Calculated properties

Within transition-state theory on ωB97M-V//r2SCAN+rVV10, tricarbonyl(trimethylenemethane)ruthenium adsorbed on a full inhibitor layer of tris(dimethylamino)(methyl)silane (bound by SiMe(NMe2)3 + H* → SiC5H15N2* + C2H7N; 0.7 per nm²) on SiOCH model surface of methylated a-SiO₂ (2.8 Si-CH₃/nm², 1.4 OH/nm²) (1.45 nm² of surface per supercell) (remark: not checked against measurements; one patch of a glass that a learned potential made; the slab may have a lower form; with estimated vibrations) is found to have a log10(k_des/s⁻¹) for molecular desorption at 150 °C of 11.8 and a log10(k_des/s⁻¹) for molecular desorption at 250 °C of 13.0. Within transition-state theory on r2SCAN+rVV10, tricarbonyl(trimethylenemethane)ruthenium adsorbed on a full inhibitor layer of 3-hexyne (bound by hexyne → C6H9* + H*; 2.6 per nm²) on clean C54-TiSi₂(001) (1.57 nm² of surface per supercell) (remark: not checked against measurements; the slab has a lower form; with estimated vibrations) is found to have a log10(k_des/s⁻¹) for molecular desorption at 150 °C of 12.5. Bis(tert-butylimido)bis(dimethylamido)molybdenum adsorbed on a full inhibitor layer of butylphosphonic acid (bound by BuPO3H2 → PC4H10O3* + ½ H2; 5.4 per nm²), less one molecule per cell, on bare (110) face of tungsten (1.48 nm² of surface per supercell) was studied in transition-state theory on optB88-vdW//r2SCAN+rVV10 (remark: not checked against measurements; the reference layer relaxed to a lower form; with estimated vibrations), where its log10(k_des/s⁻¹) for molecular desorption at 150 °C equals 9.9, its log10(k_des/s⁻¹) for molecular desorption at 250 °C equals 11.8 and its log10(k_des/s⁻¹) for molecular desorption at 350 °C equals 13.1. Within transition-state theory on r2SCAN+rVV10, tetrakis(dimethylamido)hafnium adsorbed on a full inhibitor layer of trichloro(propyl)silane (bound by Si(nPr)Cl3 + H* → SiC3H7Cl2* + HCl; 2.6 per nm²), less one molecule per cell, on amorphous Si3N4 with 4.3 NH2 and 4.3 NH per nm² (1.16 nm² cell) (remark: not checked against measurements; a better pose may have been missed; one patch of a glass that a learned potential made; the slab has a lower form; with estimated vibrations) is found to have a log10(k_des/s⁻¹) for molecular desorption at 150 °C of 12.9. Within transition-state theory on r2SCAN+rVV10, HfCl4 adsorbed on a full inhibitor layer of trimethylamine (bound by NMe3 → C3H8N* + ½ H2; 3.2 per nm²) on bare (0001) face of ruthenium (1.57 nm² of surface per supercell) (remark: not checked against measurements; it binds more strongly between the inhibitors; rates may be too high at low temperature; with estimated vibrations) is found to have a log10(k_des/s⁻¹) for molecular desorption at 150 °C of 12.4. Mo(CO)6 adsorbed on a full inhibitor layer of bis(dimethylamino)dimethylsilane (bound by SiMe2(NMe2)2 → SiC6H17N2* + ½ H2; 2.0 per nm²), less one molecule per cell, on bare (110) face of molybdenum (1.54 nm² of surface per supercell) was studied in transition-state theory on r2SCAN+rVV10 (remark: not checked against measurements; with estimated vibrations), where its log10(k_des/s⁻¹) for molecular desorption at 150 °C equals 11.8. Bis(ethylcyclopentadienyl)ruthenium adsorbed on a full inhibitor layer of acetylacetone (enol) (bound by Hacac → C5H7O2* + ½ H2; 2.7 per nm²) on bare (111) face of copper (1.48 nm² of surface per supercell) was studied in transition-state theory on rev-vdW-DF2//r2SCAN+rVV10 (remark: not checked against measurements; with estimated vibrations), where its log10(k_des/s⁻¹) for molecular desorption at 150 °C equals 12.3. Within transition-state theory on rev-vdW-DF2//r2SCAN+rVV10, an inhibitor layer of aniline (bound by aniline → aniline*) on bare (111) face of iridium (0.6 molecules per nm² in a 1.59 nm² surface cell) (remark: r2SCAN+rVV10 missed its lab check on layers' densities and losses) is found to have a log10(k_des/s⁻¹) for molecular desorption at 150 °C of -8.7, a log10(k_des/s⁻¹) for molecular desorption at 250 °C of -3.1, a log10(k_des/s⁻¹) for molecular desorption at 350 °C of 0.7 and a log10(k_des/s⁻¹) for molecular desorption at 450 °C of 3.4. Within transition-state theory on ωB97M-V//r2SCAN+rVV10, a full inhibitor layer of trimethylamine (bound by NMe3 → NMe3*) on amorphous HfO2 with 6.7 OH per nm² (1.19 nm² cell, 1.7 molecules per nm²) (remark: r2SCAN+rVV10 missed its lab check on layers' densities and losses; one more molecule would fit; one patch of a glass that a learned potential made; this layer may not form) is found to have a log10(k_des/s⁻¹) for molecular desorption at 150 °C of 9.2, a log10(k_des/s⁻¹) for molecular desorption at 250 °C of 10.7, a log10(k_des/s⁻¹) for molecular desorption at 350 °C of 11.8 and a log10(k_des/s⁻¹) for molecular desorption at 450 °C of 12.5. Within transition-state theory on r2SCAN+rVV10, a full inhibitor layer of N,N-dimethylaniline (bound by PhNMe2 → PhNMe2*) on amorphous Al₂O₃ with 7.2 OH/nm² (0.9 molecules per nm² in a 1.11 nm² surface cell) (remark: this method missed its lab check on layers' densities and losses; another form might fill its gaps; one patch of a glass that a learned potential made; the slab has a lower form; this layer may not form) is found to have a log10(k_des/s⁻¹) for molecular desorption at 150 °C of 4.3, a log10(k_des/s⁻¹) for molecular desorption at 250 °C of 7.2, a log10(k_des/s⁻¹) for molecular desorption at 350 °C of 9.1 and a log10(k_des/s⁻¹) for molecular desorption at 450 °C of 10.5. Butylphosphonic acid adsorbed on H-passivated Si(100)-2×1 with each dimer atom bonded to one H (1.18 nm² of surface per supercell) was studied in transition-state theory on r2SCAN+rVV10 (remark: not checked against measurements), where its log10(k_des/s⁻¹) for molecular desorption at 150 °C equals 11.8. Within transition-state theory on r2SCAN+rVV10, bis(ethylcyclopentadienyl)ruthenium adsorbed on a full inhibitor layer of butanethiol (bound by BuSH + OH* → C4H9S* + H2O; 5.7 per nm²), less one molecule per cell, on wurtzite CoO(0001) with 5.7 bridging OH per nm² (a model of cobalt's native oxide) (1.40 nm² cell) (remark: not checked against measurements; with estimated vibrations) is found to have a log10(k_des/s⁻¹) for molecular desorption at 150 °C of 12.3. Within transition-state theory on r2SCAN+rVV10, butanethiol adsorbed on TiN(111) surface with 1 ML of F at the lattice positions of the next N layer (0.93 nm² of surface per supercell) (remark: not checked against measurements) is found to have a log10(k_des/s⁻¹) for molecular desorption at 150 °C of 12.6.